| Crystal | System | Functional | Remark | Result |
|---|---|---|---|---|
| indium gallium oxide (amorphous, 1 In per 2 Ga) | O atom (neighbours Ga at 1.87 Å (which has 4 O), Ga at 1.89 Å (4 O), Ga at 1.93 Å (4 O); 1.67 Å from the defect) at an O vacancy (charge +2; the missing O was bonded to 1 In and 2 Ga; nearest metals Ga at 2.0 Å, Ga at 2.1 Å, In at 2.2 Å, Ga at 3.3 Å and Ga at 3.5 Å), smeared by 1 eV, energy axis anchored to the peak position measured for ZnO | r²SCAN with a full core hole | such values missed their lab check; a learned potential made the glass | photon energy at which the O K-edge absorption cross section first reaches 0.25 Mb 533.14 eV; centroid energy of the O K-edge absorption spectrum between 528 and 548 eV 538.68 eV; O K-edge XAS peak position (1st of 2 peaks) 535.1 eV; O K-edge NEXAFS peak energy (2nd peak out of 2) 537.4 eV |
| gallium zinc oxide (amorphous, 5 Ga per 1 Zn) | O atom (neighbours Ga at 1.77 Å (which has 4 O), Ga at 1.79 Å (4 O); 2.09 Å from the defect) at an O vacancy (charge +2; the missing O was bonded to 3 Ga; nearest metals Ga at 1.6 Å, Ga at 2.2 Å, Ga at 2.6 Å, Ga at 3.3 Å and Ga at 3.4 Å), smeared by 1 eV, energy axis anchored to the peak position measured for ZnO | r²SCAN with half a core hole | such values missed their lab check; a learned potential made the glass; includes a lasting rearrangement of the glass | photon energy at which the O K-edge absorption cross section first reaches 0.25 Mb 531.97 eV; centroid energy of the O K-edge absorption spectrum between 528 and 548 eV 538.68 eV; O K-edge XAS peak position (1st of 2 peaks) 535.6 eV; O K-edge NEXAFS peak energy (2nd peak out of 2) 543.5 eV |
| amorphous In-Ga oxide (In:Ga = 1:5) | O atom (neighbours Ga at 1.89 Å (which has 5 O), Ga at 1.93 Å (5 O), In at 2.05 Å (5 O)), defect-free, quenched sample 3, rearranged to a lower form, 1 eV broadening, energy scale calibrated to ZnO's measured peak | r²SCAN with half a core hole | such values missed their lab check; a learned potential made the glass | photon energy at which the O K-edge absorption cross section first reaches 0.25 Mb 532.29 eV; centroid energy of the O K-edge absorption spectrum between 528 and 548 eV 539.55 eV; O K-edge XAS peak position (1st of 3 peaks) 534.4 eV; O K-edge NEXAFS peak energy (2nd peak out of 3) 540.3 eV; photon energy at the 3rd of 3 O K-edge absorption maxima 542.2 eV |
| a-In–Ga–Zn–O with cation ratio In:Ga:Zn = 2:1:3 | O atom (neighbours In at 2.03 Å (which has 6 O), In at 2.19 Å (6 O), In at 2.20 Å (6 O), In at 2.35 Å (5 O)), quenched sample no. 2, free of defects, convolved with a 1 eV broadening function, energies calibrated on the observed peak of ZnO | r²SCAN with a full core hole | such values missed their lab check; a learned potential made the glass | photon energy at which the O K-edge absorption cross section first reaches 0.25 Mb 531.70 eV; centroid energy of the O K-edge absorption spectrum between 528 and 548 eV 538.31 eV; O K-edge XAS peak position (1st of 3 peaks) 533.2 eV; O K-edge NEXAFS peak energy (2nd peak out of 3) 536.8 eV; photon energy at the 3rd of 3 O K-edge absorption maxima 540.2 eV |
| a-InGaZnO₄ obtained at a quenching rate of 3 K ps⁻¹ | O atom (neighbours Ga at 1.88 Å (which has 4 O), Ga at 1.88 Å (5 O), In at 2.07 Å (5 O); 3.93 Å from the defect) at an O vacancy (charge 0; the missing O was bonded to 2 In, 1 Ga and 1 Zn; nearest metals Zn at 1.5 Å, In at 1.9 Å, Ga at 2.1 Å, In at 3.0 Å and Ga at 3.6 Å), smeared by 1 eV, energy axis anchored to the peak position measured for ZnO | LAK with a full core hole on r²SCAN geometries | such values missed their lab check; a learned potential made the glass; includes a lasting rearrangement of the glass | photon energy at which the O K-edge absorption cross section first reaches 0.25 Mb 532.38 eV; centroid energy of the O K-edge absorption spectrum between 528 and 548 eV 538.62 eV; O K-edge XAS peak position (1st of 2 peaks) 533.5 eV; O K-edge NEXAFS peak energy (2nd peak out of 2) 536.9 eV |
| amorphous In-Ga-Zn oxide (In:Ga:Zn = 3:2:1) | O atom (neighbours Ga at 1.90 Å (which has 5 O), In at 2.10 Å (6 O), In at 2.15 Å (6 O)), defect-free, quenched sample 3, 1 eV broadening, energy scale calibrated to ZnO's measured peak | r²SCAN with a full core hole | such values missed their lab check; a learned potential made the glass | photon energy at which the O K-edge absorption cross section first reaches 0.25 Mb 531.53 eV; centroid energy of the O K-edge absorption spectrum between 528 and 548 eV 538.44 eV; O K-edge XAS peak position (1st of 3 peaks) 533.3 eV; O K-edge NEXAFS peak energy (2nd peak out of 3) 538.3 eV; photon energy at the 3rd of 3 O K-edge absorption maxima 545.0 eV |
| a-In–Ga–Zn–O with cation ratio In:Ga:Zn = 10:1:1 | O atom (neighbours In at 2.08 Å (which has 3 O), In at 2.12 Å (5 O), In at 2.26 Å (5 O), In at 2.52 Å (6 O); 2.87 Å from the defect) at an O vacancy (charge 0; the missing O was bonded to 4 In; nearest metals In at 1.4 Å, In at 2.1 Å, In at 2.2 Å, In at 2.5 Å and In at 3.8 Å), smeared by 1 eV, energy axis anchored to the peak position measured for ZnO | r²SCAN with half a core hole | such values missed their lab check; a learned potential made the glass; it may ionize in a larger cell | photon energy at which the O K-edge absorption cross section first reaches 0.25 Mb 530.86 eV; centroid energy of the O K-edge absorption spectrum between 528 and 548 eV 538.03 eV; O K-edge XAS peak position (1st of 3 peaks) 532.8 eV; O K-edge NEXAFS peak energy (2nd peak out of 3) 535.7 eV; photon energy at the 3rd of 3 O K-edge absorption maxima 538.6 eV |
| amorphous Ga-Zn oxide (Ga:Zn = 1:1) | hydroxyl's O at interstitial H (charge +1) | r²SCAN with half a core hole | such values missed their lab check; a learned potential made the glass; some sites include a lasting rearrangement of the glass | photon energy at which the O K-edge cross-section first reaches 0.25 Mb, averaged over the 9 sites bonded to 1 Ga and 2 Zn (1 eV broadening, calibrated to the measured ZnO peak) 533.98 eV; mean O K-edge absorption onset over the 5 sites bonded to 3 Zn (cross-section threshold 0.25 Mb, 1 eV broadening, calibrated to the measured ZnO peak) 534.04 eV; normalized first moment of the O K-edge absorption spectrum over 528–548 eV (1 eV broadening, calibrated to the measured ZnO peak, 32-site average) 540.30 eV; O K-edge absorption centroid (528–548 eV, 1 eV broadening, calibrated to the measured ZnO peak, minimum over 32 sites) 539.84 eV; O K-edge absorption centroid (528–548 eV, 1 eV broadening, calibrated to the measured ZnO peak, maximum over 32 sites) 540.89 eV; 1σ of the O K-edge XANES centroid (N = 32 sites) 0.27 eV |
| a-In–Ga–Zn–O with cation ratio In:Ga:Zn = 3:1:2 | O atom (neighbours Ga at 1.87 Å (which has 4 O), Ga at 1.88 Å (4 O), Ga at 1.89 Å (4 O)), quenched sample no. 7, free of defects, convolved with a 1 eV broadening function, energies calibrated on the observed peak of ZnO | r²SCAN with half a core hole | such values missed their lab check; a learned potential made the glass | photon energy at which the O K-edge absorption cross section first reaches 0.25 Mb 533.10 eV; centroid energy of the O K-edge absorption spectrum between 528 and 548 eV 539.16 eV; O K-edge XAS peak position (1st of 3 peaks) 535.9 eV; O K-edge NEXAFS peak energy (2nd peak out of 3) 539.7 eV; photon energy at the 3rd of 3 O K-edge absorption maxima 546.3 eV |
| a-In–Ga–Zn–O with cation ratio In:Ga:Zn = 2:3:1 | O atom (neighbours Ga at 1.83 Å (which has 4 O), Ga at 1.92 Å (4 O), In at 2.36 Å (6 O), Zn at 2.42 Å (5 O)), quenched sample no. 7, free of defects, convolved with a 1 eV broadening function, energies calibrated on the observed peak of ZnO | LAK with a full core hole on r²SCAN geometries | such values missed their lab check; a learned potential made the glass | photon energy at which the O K-edge absorption cross section first reaches 0.25 Mb 532.44 eV; centroid energy of the O K-edge absorption spectrum between 528 and 548 eV 538.10 eV; O K-edge XAS peak position (1st of 3 peaks) 534.3 eV; O K-edge NEXAFS peak energy (2nd peak out of 3) 536.6 eV; photon energy at the 3rd of 3 O K-edge absorption maxima 540.9 eV |
| gallium zinc oxide (amorphous, 2 Ga per 1 Zn) | O atom (neighbours Ga at 1.90 Å (which has 4 O), Ga at 1.91 Å (4 O), Ga at 1.93 Å (4 O); 2.78 Å from the defect) at an O vacancy (charge 0; the missing O was bonded to 2 Ga and 1 Zn; nearest metals Ga at 1.7 Å, Zn at 1.7 Å, Ga at 2.4 Å, Ga at 3.2 Å and Ga at 3.5 Å), smeared by 1 eV, energy axis anchored to the peak position measured for ZnO | r²SCAN with half a core hole | such values missed their lab check; a learned potential made the glass | photon energy at which the O K-edge absorption cross section first reaches 0.25 Mb 532.82 eV; centroid energy of the O K-edge absorption spectrum between 528 and 548 eV 538.85 eV; O K-edge XAS peak position (1st of 2 peaks) 535.1 eV; O K-edge NEXAFS peak energy (2nd peak out of 2) 537.2 eV |
| amorphous In-Ga-Zn oxide (In:Ga:Zn = 4:1:1) | O atom (neighbours Ga at 1.93 Å (which has 4 O), In at 2.11 Å (5 O), In at 2.13 Å (5 O), In at 2.24 Å (6 O)), defect-free, quenched sample 5, 1 eV broadening, energy scale calibrated to ZnO's measured peak | r²SCAN with half a core hole | such values missed their lab check; a learned potential made the glass | photon energy at which the O K-edge absorption cross section first reaches 0.25 Mb 531.68 eV; centroid energy of the O K-edge absorption spectrum between 528 and 548 eV 539.05 eV; O K-edge XAS peak position (1st of 5 peaks) 534.0 eV; O K-edge NEXAFS peak energy (2nd peak out of 5) 536.9 eV; photon energy at the 3rd of 5 O K-edge absorption maxima 539.2 eV; O K-edge XAS peak position (4th of 5 peaks) 543.9 eV |
| amorphous Ga2O3 | O atom (neighbours Ga at 1.87 Å (which has 5 O), Ga at 1.90 Å (4 O), Ga at 1.93 Å (5 O)), defect-free, quenched sample 8, 1 eV broadening, energy scale calibrated to ZnO's measured peak | r²SCAN with half a core hole | such values missed their lab check; a learned potential made the glass | photon energy at which the O K-edge absorption cross section first reaches 0.25 Mb 532.87 eV; centroid energy of the O K-edge absorption spectrum between 528 and 548 eV 539.39 eV; O K-edge XAS peak position (1st of 3 peaks) 535.1 eV; O K-edge NEXAFS peak energy (2nd peak out of 3) 540.5 eV; photon energy at the 3rd of 3 O K-edge absorption maxima 542.7 eV |
| amorphous In-Zn oxide (In:Zn = 1:5) | O atom (neighbours Zn at 1.97 Å (which has 5 O), Zn at 2.02 Å (4 O), Zn at 2.05 Å (4 O), Zn at 2.15 Å (5 O)), defect-free, quenched sample 3, 1 eV broadening, energy scale calibrated to ZnO's measured peak | r²SCAN with a full core hole | such values missed their lab check; a learned potential made the glass | photon energy at which the O K-edge absorption cross section first reaches 0.25 Mb 531.49 eV; centroid energy of the O K-edge absorption spectrum between 528 and 548 eV 538.68 eV; O K-edge XAS peak position (1st of 3 peaks) 533.2 eV; O K-edge NEXAFS peak energy (2nd peak out of 3) 536.8 eV; photon energy at the 3rd of 3 O K-edge absorption maxima 541.4 eV |
| gallium zinc oxide (amorphous, 1 Ga per 2 Zn) | O atom (neighbours Ga at 1.93 Å (which has 4 O), Ga at 1.97 Å (4 O), Zn at 2.05 Å (4 O), Ga at 2.08 Å (4 O); 2.69 Å from the defect) at an O vacancy (charge +2; the missing O was bonded to 2 Ga and 2 Zn; nearest metals Ga at 2.1 Å, Zn at 2.4 Å, Zn at 2.8 Å, Ga at 3.0 Å and Zn at 3.4 Å), smeared by 1 eV, energy axis anchored to the peak position measured for ZnO | r²SCAN with a full core hole | such values missed their lab check; a learned potential made the glass; includes a lasting rearrangement of the glass | photon energy at which the O K-edge absorption cross section first reaches 0.25 Mb 533.05 eV; centroid energy of the O K-edge absorption spectrum between 528 and 548 eV 538.51 eV; O K-edge XAS peak position (1st of 3 peaks) 534.8 eV; O K-edge NEXAFS peak energy (2nd peak out of 3) 537.3 eV; photon energy at the 3rd of 3 O K-edge absorption maxima 545.8 eV |
| a-In–Ga–Zn–O with cation ratio In:Ga:Zn = 1:3:2 | O atom (of a hydroxyl; neighbours Ga at 1.88 Å (which has 4 O), In at 2.14 Å (5 O); H at 1.007 Å; 1.01 Å from the defect) at interstitial H (charge +1; as a hydroxyl; nearest metals Ga at 2.4 Å, In at 2.7 Å, In at 2.7 Å, Ga at 3.0 Å and Zn at 3.3 Å), smeared by 1 eV, energy axis anchored to the peak position measured for ZnO | LAK with a full core hole on r²SCAN geometries | such values missed their lab check; a learned potential made the glass | photon energy at which the O K-edge absorption cross section first reaches 0.25 Mb 533.48 eV; centroid energy of the O K-edge absorption spectrum between 528 and 548 eV 539.73 eV; O K-edge XAS peak position (1st of 3 peaks) 534.5 eV; O K-edge NEXAFS peak energy (2nd peak out of 3) 537.6 eV; photon energy at the 3rd of 3 O K-edge absorption maxima 539.6 eV |